Simulation summary

Compound, Symmetry, Case, Method, Remark, Formation energy [eV]
trigonal Hf3Zr2S9Se, "P3m1, No. 156", "neutral point defect Se_i, 45-atom cell, from the pure elements", r²SCAN+D3(BJ)-ATM, doubtful: it includes the strain energy of another functional's geometry, 1.7